Calculated properties

Calculations on the O-Pt pair (O(i)–Pt(Si)) in silicon-I (total magnetization (μB): 1 for q = +1, 0 for q = 0) with DD-r2SCAN + one-dimensional multiphonon theory with HSE06 coupling (remark: from an extrapolated curve; such values missed their lab check badly, and real capture can be far faster) yield a hole-capture cross section of the 0 charge state at 300 K, direct multiphonon process of 5.2e-14 cm².